{"formula": "amorphous In-Ga oxide (In:Ga = 1:5)", "case": "Ga atom (with a share of the trapped electrons; neighbours O at 1.87, 1.91 and 1.91 Å; nearest metal In at 2.63 Å; 4.28 Å from the defect) at interstitial H (charge -1; as a hydroxyl; nearest metals Ga at 2.4 Å, In at 2.6 Å, Ga at 2.6 Å, Ga at 2.9 Å and In at 3.2 Å)", "xc": "r2SCAN ΔSCF", "remark": "not checked against measurements; a learned potential made the glass; metals trap two of the electrons, and in HSE06 such forms are almost never as stable as charge +1; includes a lasting rearrangement of the glass; without the cell's charged background, about 0.2 eV higher per unit of positive charge", "ΔE_B(Ga 2p) with respect to the pristine-film Ga average [eV]": -0.54}
{"formula": "H interstitial close to the Si(001)/Si4O5N2 interface", "case": "0.0 Å into the amorphous Si4O5N2 from interface 1, bonded to 1 Si at charge +1, bonded to 1 Si at charge -1, Fermi level at the VBM of Si, against H2 molecules", "xc": "HISS", "remark": "one site in one model; includes a wider rearrangement of the stack; not checked against measurements", "E^f (q = +1) [eV]": -0.49}
{"formula": "MgO", "sg": "Fm-3m", "case": "Re on Mg's site, charge +3, spin 1, about D4h symmetry, nucleus: O with 6 Mg at 2.04 to 2.14 Å, 4.68 Å from the atom with the most spin, mean of 8 alike", "xc": "r2SCAN on HSE06 geometries", "remark": "in a test radical the isotropic part was over 25% off the all-electron value", "isotropic hyperfine parameter a for ¹⁷O [MHz]": -0.33, "axial component of the ¹⁷O hyperfine tensor, (A∥ − A_iso)/2 [MHz]": -0.21}
{"formula": "HfSiO4", "sg": "I41/amd", "case": "Al on Si's site next to P on Si's site, charge -1, spin 1/2, about C1 symmetry, nucleus: O with 1 P at 1.68 Å and 2 Hf at 2.12 to 2.20 Å, 1.68 Å from the atom with the most spin", "xc": "r2SCAN on HSE06 geometries", "remark": "this charge is never the stable one", "quadrupolar coupling constant χ of oxygen-17 [MHz]": -4.14, "spin density integrated over the atom's Voronoi cell [electrons]": 0.167}
{"formula": "gaseous Ga(O2CH)3", "case": "name: tris(formato)gallium", "xc": "binary-encounter-Bethe (BEB) theory on G0W0 levels//ωB97X-D3(BJ)", "remark": "not checked against measurements", "⟨σ_ion v⟩ for Maxwellian electrons at kT_e = 2 eV [m³/s]": 1.5e-16, "⟨σ_ion v⟩ for Maxwellian electrons at kT_e = 3 eV [m³/s]": 1.7e-15, "⟨σ_ion v⟩ for Maxwellian electrons at kT_e = 5 eV [m³/s]": 1.4e-14, "⟨σ_ion v⟩ for Maxwellian electrons at kT_e = 10 eV [m³/s]": 9.1e-14}
{"formula": "amorphous ternary oxide containing gallium and zinc in a mole ratio of 1 to 5", "case": "Zn atom (neighbours O at 1.94, 1.96 and 2.02 Å; nearest metal Zn at 2.54 Å; 2.83 Å from the defect) at an O vacancy holding one H (charge 0; as H on metal; the missing O was bonded to 2 Ga and 1 Zn; nearest metals Ga at 1.9 Å, Ga at 2.1 Å, Zn at 2.5 Å, Zn at 2.8 Å and Zn at 2.8 Å)", "xc": "LAK on r2SCAN geometries", "remark": "a learned potential made the glass; it may ionize in a larger cell; this form is never the stable one in HSE06", "s-like net spin within the atom's PAW radius [electrons]": 0.046, "p-orbital spin population in the atom's PAW sphere [electrons]": 0.055, "spin-up minus spin-down d occupation in the atom's PAW sphere [electrons]": 0.016}
{"formula": "aqueous-phase rupture of the Zr–N linkage in ZrF3-NH2, a molecular model of surface-oxidised zirconium nitride, by HF together with H3O⁺", "case": "3 further explicit waters, etchant at 1 mol/L, its parts already together, a path on which the metal first binds the new group", "xc": "LC-ωPBE-D3(BJ)/SMD//B3LYP-D4", "remark": "this method missed its lab check; the metal has fewer neighbors than in many solids, so may react far more easily than its film; the metal may hold too few waters; ωB97M-V's barriers on metals are below measured ones", "ΔG‡ at 25 °C (maximum rise in G from the reactants or any prior minimum) [kJ mol⁻¹]": 56.5, "log10 of the per-bond transition state theory rate in s⁻¹ at 25 °C with 1 M preformed etchant complex": 2.9}
{"formula": "amorphous indium gallium zinc oxide with an atomic ratio of In:Ga:Zn = 3:1:2", "case": "In atom (with a share of the trapped electrons; neighbours O at 2.18, 2.25, 2.26, 2.36 and 2.43 Å; nearest metal Zn at 2.84 Å; 1.83 Å from the defect) at an O vacancy (charge 0; the missing O was bonded to 1 In and 2 Zn; nearest metals Zn at 1.7 Å, Zn at 1.8 Å, In at 1.8 Å, In at 3.2 Å and Ga at 3.5 Å)", "xc": "r2SCAN ΔSCF", "remark": "not checked against measurements; a learned potential made the glass", "ΔE_B(In 3d) with respect to the pristine-film In average [eV]": -0.02}
{"formula": "adsorbed H2 on Al3Sc(111) (mixed Al/Sc termination, I precoverage 6.0 nm⁻²)", "case": "1.16 nm² cell", "xc": "r2SCAN+rVV10//rev-vdW-DF2", "remark": "the same calculation in rev-vdW-DF2 missed its lab check on clean surfaces; it binds differently on the clean surface", "E_ads − E_ads(clean surface), positive if weaker [eV]": 0.26}
{"formula": "a free-standing (100) film of 6 cation layers cut from polar orthorhombic (Pca21) HfO2", "case": "polar axis c, 1×2 cell, bare, doped with 1 Nb for Hf and 1 N for O per 51 Å² cell, dopants in the middle layers", "xc": "one-shot HSE06 on r2SCAN+rVV10 orbitals and geometries", "remark": "not checked against measurements; the doped film is only metastable; the k-mesh can miss a band edge", "ionisation energy on the higher-vacuum-level side [eV]": 8.44, "ionization energy of the surface with the lower vacuum level [eV]": 8.34, "electron affinity referenced to the higher of the slab's two vacuum levels [eV]": 3.79, "electron affinity χ at the face with the lower vacuum level [eV]": 3.68, "calculated electronic band gap (counting any surface states) [eV]": 4.66}
{"formula": "HfO2", "sg": "Pca21", "case": "In on Hf's site, net spin 1 μB at charge -2 and 0 μB at charge -3", "xc": "r2SCAN", "remark": "one charge is never the lowest (negative U); the same atoms are lower as another defect; from an extrapolated curve; such values missed their lab check", "reorganisation energy λ for q = -3, starting at the q = -2 equilibrium geometry [eV]": 1.33}
{"formula": "monoclinic ZrO2", "sg": "P2_1/c", "case": "Nb(Zr)-N(O) pair, charge +1, spin 1/2, on the O site with 3 Zr at a mean 2.09 Å, about C1 symmetry, nucleus: O with 1 Nb at 1.91 Å and 2 Zr at 2.18 to 2.26 Å, 2.66 Å from the atom with the most spin", "xc": "DD-PBE0 on HSE06 geometries", "remark": "this charge is never the stable one", "isotropic hyperfine parameter a for ¹⁷O [MHz]": -14.4, "axial component of the ¹⁷O hyperfine tensor, (A∥ − A_iso)/2 [MHz]": -11.3, "spin density integrated over the atom's Voronoi cell [electrons]": 0.067}